DFT results

crystal	space group	theory	result
Y₂In₃Ga₂	Cmmm, no. 65	r2SCAN	L* value 83; a* (CIELAB colour) 1; color parameter b* 2; chroma (C*ab) 3
La₄Bi₂SbSe	P2/m, no. 10	r²SCAN+rVV10	partial DOS of Se 4p states at EF per eV and Se atom 0.038
V₅Ge₃	I4/mcm, no. 140	r2SCAN	largest magnetic moment from the spin density integrated over an atomic sphere 1.05 μB; mean spin splitting ⟨ΔEs⟩ of the filled bands (topmost 1 eV) 0.011 eV; average spin splitting in the lowest 1 eV of unoccupied states 0.014 eV; max. current spin polarization P_max 0.0 %; energy change from the most favourable altermagnetic order to the most favourable competing order 20 meV per magnetic atom
HgZnPdF₆	P-31c, no. 163	r2SCAN	⟨μ_spin(Pd)⟩ including induced moments 2 μB
MgIn	Pmma, no. 51	r2SCAN	electron occupation of the 5s subshell per indium atom 1.5; occupied In 5s band centre relative to EF -5.38 eV; electron occupation of the 5p subshell per indium atom 2.7; occupied In 5p band centre relative to EF -3.07 eV
Nb₂V₃Si	R-3m, no. 166	r2SCAN	wavelength at the reflectance minimum 720 nm; reflectance at the dip 59 %
Zr₄C₃N	R-3m, no. 166	r2SCAN	L* value 67; a* (CIELAB colour) -5; color parameter b* -2; chroma (C*ab) 5
HfTi₄In₃	P4/mmm, no. 123	r2SCAN	normalized volume derivative of the magnetic moment, (V/M)(dM/dV) 2.70; bulk modulus −V(∂P/∂V) 101 GPa
Cs₂MgZnCl₆	R-3m, no. 166	r²SCAN+rVV10	atomic volume 26.0 A^3/atom
Ag₂GeTeO₆	P-31c, no. 163	r²SCAN+SOC	valence-band spin splitting 0.00 meV; spin-splitting parameter α of the valence band 0.00 eV Å; CB spin splitting 0.00 meV; SOC-induced spin-splitting parameter α (conduction band) 0.00 eV Å
Cs₂LaCeS₄	P-3m1, no. 164	r²SCAN+rVV10	in-plane (ab) electron effective mass 0.81 m_0; c-axis electron effective mass 0.72 m_0
Sr₂PbV₂O₈	R3m, no. 160	HSE06	calculated minimum vertical gap between the valence and conduction bands 4.93 eV; calculated Eg (with SOC) 4.46 eV; calculated smallest same-k valence-to-conduction gap with SOC 4.50 eV
C₁₅H₈F₂O	Pmn2₁, no. 31	r²SCAN+rVV10	mean atoms-in-molecules (AIM) basin volume for C 10.6 Å^3; mean atoms-in-molecules (AIM) basin volume for H 6.4 Å^3; mean atoms-in-molecules (AIM) basin volume for O 20.1 Å^3; mean atoms-in-molecules (AIM) basin volume for F 16.8 Å^3
Y₂Ni₆SiB	R-3m, no. 166	r2SCAN	absorptive part of the interband relative permittivity at 0.5 eV 63; absorptive part of the interband relative permittivity at 0.75 eV 68; absorptive part of the interband relative permittivity at 1 eV 58; absorptive part of the interband relative permittivity at 1.25 eV 37; absorptive part of the interband relative permittivity at 1.5 eV 26; absorptive part of the interband relative permittivity at 2 eV 14
Ba₄YRu₃O₁₂	Cm, no. 8	r2SCAN	electric field gradient Vzz at Y -0.27 ×10²¹ V/m²; asymmetry parameter of the electric field gradient at Y 0.90
CrPt₆Ga	P4/mmm, no. 123	r2SCAN	Re εr at 633 nm wavelength -2.2; imaginary part of the dielectric constant at a wavelength of 633 nm 29
ScZrAsP	P4/mmm	r2SCAN	stiffness matrix element C11 211 GPa; stiffness matrix element C12 102 GPa; stiffness matrix element C13 38.6 GPa; stiffness matrix element C33 272 GPa; stiffness matrix element C44 55.2 GPa; stiffness matrix element C66 117 GPa
Pb₂ReF₈	P-1, no. 2	r²SCAN+rVV10	electron effective mass along a direction 23° from [111] 11 m_0; electron effective mass along a direction 3° from [10−1] 24 m_0
Ni₅RhPt₆	Immm, no. 71	r2SCAN	ħω_p 5.29 eV; root mean square (RMS) electron velocity on the Fermi surface 4.12 ×10⁵ m/s; λ × ρ0 8.41 ×10⁻¹⁶ Ω m²; ħω_p,min 5.08 eV; largest intraband plasma frequency 5.65 eV; product of bulk resistivity and mean free path (ρ0λ) along the optimal axis 7.53 ×10⁻¹⁶ Ω m²
EuYCuSeS₂	Cmcm, no. 63	r2SCAN	electron mass parallel to the a-axis 0.48 m_0; c-axis electron effective mass 1.2 m_0; electron effective mass along b 1.9 m_0
MnNpTiO₆	P-31c, no. 163	r²SCAN+U	electron density-of-states effective mass 2.8 m_0; Nc at 300 K 1.2e+20 cm^-3; splitting between the lowest CB and the next like-spin CB 0.00 eV; energy separation to the opposite-spin conduction band minimum 0.32 eV; hole effective mass mh* 5.4 m_0; density of states effective mass of holes 7.8 m_0
CaSc4Ni5	P4/mmm	r2SCAN	ρλ figure of merit along the worst transport axis 19.4 ×10⁻¹⁶ Ω m²
Na₅CrCl₈	Cmmm, no. 65	r²SCAN+U+rVV10	calculated minimum vertical gap between the valence and conduction bands 3.12 eV
Au₂PuBr₆	C2/c, no. 15	r²SCAN+rVV10	N(EF) 0.54 per eV per atom